Formula	Symmetry	Method	Result
KHg$_{2}$Ga$_{2}$	#139	DFT (PBE)	theoretical density 7.04 g/cm³; E$_{hull}$ (compound itself excluded from the hull) 89 meV/atom; cohesive energy 1.40 eV/atom; DOS at E$_{F}$ 0.51 per eV per atom
Ca$_{2}$AsH	#129	HSE06 hybrid DFT	calculated direct gap E$_{g}$^dir 2.20 eV; theoretical density 3.23 g/cm³; E$_{hull}$ (compound itself excluded from the hull) 25 meV/atom
Sc$_{2}$NS	#194	r2SCAN meta-GGA	ρ$_{ph}$(300 K) along the best-conducting direction (r2SCAN) 19.27 μΩ cm; ρ$_{max}$/ρ$_{min}$ over crystal directions in r2SCAN 8.29; ρ$_{ph}$(77 K) from Ziman's resistivity formula 1.38 μΩ cm; phonon-limited (1/ρ)(dρ/dT) at room temperature from r2SCAN 0.45 % per K; τ$_{Drude}$ (300 K, r2SCAN) 12.1 fs; plasma energy ħω_p (r2SCAN) 3.85 eV
PtSiS	#61	r2SCAN meta-GGA	atomic volume 16.6 Å³ per atom
UW$_{4}$C$_{4}$	#83	r2SCAN meta-GGA	E$_{form}$ -0.17 eV/atom
Li$_{5}$NCl$_{2}$	#166	r²SCAN+D4	theoretical density 1.86 g/cm³; E$_{hull}$ (compound itself excluded from the hull) 0 meV/atom
Li$_{2}$B$_{2}$Se$_{5}$	#67	r2SCAN meta-GGA	theoretical density 3.33 g/cm³; E$_{hull}$ (compound itself excluded from the hull) 23 meV/atom; cohesive energy 3.72 eV/atom
Li$_{2}$TiWO$_{6}$	#146	HSE06 hybrid DFT	net magnetic moment μ 0.00 μB per atom